Calculations on MnCr2HfS6 in R3 with r²SCAN shifted to the HSE06 gap yield a static index of refraction (electronic only) of 3.15, an ion-clamped dielectric constant of 9.93, a n(589 nm) of 4.44, a long-wavelength birefringence of 0.116, a Δn at 589 nm of 1.018 and an energy at which direct absorption first reaches 1 per micrometre of 1.91 eV.